r2SCAN+rVV10 predicts that Ce(001) on ZrC(110) (rock salt structure) has an interfacial separation of 2.12 Å. r2SCAN gives AlPb on amorphous HfO2 (remark: a learned potential made the glass) a workfunction of the detached gate metal of 4.04 eV and an ideal work of separation with unrelaxed surfaces of 1.16 J/m^2.